crystal & space group & system & theory & result \\
\hline
ordered PtGe0.5Si0.5 & P4/mmm & on the lattice of Ru2GeSi & r2SCAN & ρλ figure of merit for basal-plane transport 8.365 10⁻¹⁶ Ω m²; ρλ figure of merit for c-axis transport 9.833 10⁻¹⁶ Ω m² \\
face-centered tetragonal indium & - & +1.5% biaxial strain in the (001) plane, other dimensions held & r2SCAN & ρλ figure of merit for basal-plane transport 7.025 10⁻¹⁶ Ω m²; ρλ figure of merit for c-axis transport 7.931 10⁻¹⁶ Ω m² \\
face-centered cubic platinum & - & +2.4% biaxial strain in the (001) plane & LDA & ρλ figure of merit for basal-plane transport 3.547 10⁻¹⁶ Ω m²; ρλ figure of merit for c-axis transport 3.420 10⁻¹⁶ Ω m²; strain energy 12.56 meV atom⁻¹; mean biaxial stress (tension positive) 5.071 GPa \\
hexagonal magnesium diboride & - & at 10 GPa & PBEsol & ρλ figure of merit for basal-plane transport 8.018 10⁻¹⁶ Ω m²; ρλ figure of merit for c-axis transport 9.722 10⁻¹⁶ Ω m² \\
MoP & P-6m2 & - & r2SCAN & ρλ figure of merit for basal-plane transport 13.07 10⁻¹⁶ Ω m²; ρλ figure of merit for c-axis transport 9.186 10⁻¹⁶ Ω m² \\
NaCl-type yttrium monosulfide & - & -1.6% biaxial strain in the (001) plane & PBEsol & ρλ figure of merit for basal-plane transport 9.329 10⁻¹⁶ Ω m²; ρλ figure of merit for c-axis transport 9.793 10⁻¹⁶ Ω m²; strain energy 9.834 meV atom⁻¹; mean biaxial stress (tension positive) -5.028 GPa \\
alpha-tungsten carbide & - & +3% biaxial strain in the (0001) plane, other dimensions held & PBE & ρλ figure of merit for basal-plane transport 23.06 10⁻¹⁶ Ω m²; ρλ figure of merit for c-axis transport 35.61 10⁻¹⁶ Ω m²; strain energy 50.43 meV atom⁻¹; mean biaxial stress (tension positive) 23.90 GPa \\
TaTiMoP3 & P3m1 & - & r2SCAN & ρλ figure of merit for basal-plane transport 33.54 10⁻¹⁶ Ω m²; ρλ figure of merit for c-axis transport 25.36 10⁻¹⁶ Ω m²; Poisson's ratio (Voigt–Reuss–Hill average) 0.251; longitudinal wave velocity of the polycrystalline aggregate 6.639 km/s; polycrystalline transverse sound velocity 3.829 km/s; Debye temperature from elastic constants 511.2 K \\
gamma-titanium aluminide & P4/mmm & - & LDA & ρλ figure of merit for basal-plane transport 7.918 10⁻¹⁶ Ω m²; ρλ figure of merit for c-axis transport 10.27 10⁻¹⁶ Ω m² \\
HfWC2 & P-3m1 & - & r2SCAN & ρλ figure of merit for basal-plane transport 14.45 10⁻¹⁶ Ω m²; ρλ figure of merit for c-axis transport 14.01 10⁻¹⁶ Ω m² \\
HfTi2N3 & P-3m1 & - & PBEsol & ρλ figure of merit for basal-plane transport 7.754 10⁻¹⁶ Ω m²; ρλ figure of merit for c-axis transport 8.164 10⁻¹⁶ Ω m²; Poisson's ratio (Voigt–Reuss–Hill average) 0.231; longitudinal wave velocity of the polycrystalline aggregate 7.820 km/s; polycrystalline transverse sound velocity 4.625 km/s; Debye temperature from elastic constants 707.2 K \\
TiCoCuAl & P4mm & - & PW91 & ρλ figure of merit for basal-plane transport 9.695 10⁻¹⁶ Ω m²; ρλ figure of merit for c-axis transport 15.56 10⁻¹⁶ Ω m² \\